Calculated properties

Compound & Case & Functional & Remark & A$_{iso}$(²⁹Si) [MHz] & ²⁹Si dipolar hyperfine coupling T (A∥ = a$_{iso}$ + 2T) [MHz] \\
\hline
c-silicon & substitutional Cd (CdSi), charge -1, spin 1/2, about Cs symmetry, nucleus: Si with 3 Si at 2.32 to 2.33 Å and 1 Cd at 2.61 Å, with the most spin & r2SCAN on HSE06 geometries & sensitive to the k-mesh; the isotropic part lacks core polarization & -121 & -40.1 \\